Simulation summary

1. tetragonal NaTaSO2 [#123], -2% (110) biaxial strain: LDA perpendicular strain ε⊥ along the (110) normal 1.374 %
2. CaLaSn6 [P4/mmm], -1% biaxial strain in the (110) plane: PBEsol perpendicular strain ε⊥ along the (110) normal 0.662 %
3. tetragonal Pb5S3Te2 [#139], -0.75% (110) biaxial strain: LDA perpendicular strain ε⊥ along the (110) normal 0.115 %
4. MnFe3 [P4/mmm], -2% biaxial strain in the (110) plane: PBE perpendicular strain ε⊥ along the (110) normal 2.709 %
5. HfTiO4 [I-4m2], +0.5% biaxial strain in the (110) plane: LDA perpendicular strain ε⊥ along the (110) normal -0.603 %
6. tetragonal LaSbTe [#129], +1.6% (110) biaxial strain: PBE perpendicular strain ε⊥ along the (110) normal -0.574 %
7. tetragonal RuNiAl3 [#107], +2% (110) biaxial strain: PBE perpendicular strain ε⊥ along the (110) normal -1.270 %
8. tetragonal Na2MnCoAs2 [#115], +0.8% (110) biaxial strain: PBEsol (remark: doubtful) perpendicular strain ε⊥ along the (110) normal -0.310 %
9. tetragonal Mg2CdZnO4 [#123], -2% (110) biaxial strain: PBEsol perpendicular strain ε⊥ along the (110) normal 1.625 %
10. tetragonal InGa4As5 [#119], -3% (110) biaxial strain: PBEsol perpendicular strain ε⊥ along the (110) normal 2.801 %
11. tetragonal Ga2AsBi [#115], -2.25% (110) biaxial strain: PBE perpendicular strain ε⊥ along the (110) normal 2.000 %
12. Fe [Fm-3m], +4.5% biaxial strain in the (110) plane: PBEsol (remark: doubtful) perpendicular strain ε⊥ along the (110) normal -1.042 %
13. LiNiO2 [P4/mmm], -0.75% biaxial strain in the (110) plane: PBE (remark: doubtful) perpendicular strain ε⊥ along the (110) normal 0.703 %
14. tetragonal Al2GaAs3 [#119], +2% (110) biaxial strain: LDA perpendicular strain ε⊥ along the (110) normal -2.029 %
15. In2PAs [P-4m2], +0.8% biaxial strain in the (110) plane: PBEsol perpendicular strain ε⊥ along the (110) normal -0.884 %
16. tetragonal LaCo2GeSi [#107], -0.75% (110) biaxial strain: PBE perpendicular strain ε⊥ along the (110) normal 0.556 %
17. tetragonal La3FeAl2O9 [#123], -1% (110) biaxial strain: PBEsol perpendicular strain ε⊥ along the (110) normal 0.647 %
18. tetragonal barium titanate, +1% (110) biaxial strain: PBE perpendicular strain ε⊥ along the (110) normal -0.466 %
19. HfWO4 [P4/mmm], +1% biaxial strain in the (110) plane: PBEsol perpendicular strain ε⊥ along the (110) normal -0.673 %
20. tetragonal lutetium nickel borocarbide [#139], +1.2% (110) biaxial strain: PBEsol perpendicular strain ε⊥ along the (110) normal -0.647 %
21. NbP [I41md], +0.75% biaxial strain in the (110) plane: PBEsol perpendicular strain ε⊥ along the (110) normal -0.313 %
22. HgZnTe2 [P-4m2], -3% biaxial strain in the (110) plane: PBE perpendicular strain ε⊥ along the (110) normal 3.636 %
23. tetragonal TaNbC2 [#123], +2% (110) biaxial strain: PBEsol perpendicular strain ε⊥ along the (110) normal -0.751 %
24. Pb2TiSnO6 [P4mm], +2.4% biaxial strain in the (110) plane: PBEsol perpendicular strain ε⊥ along the (110) normal -1.651 %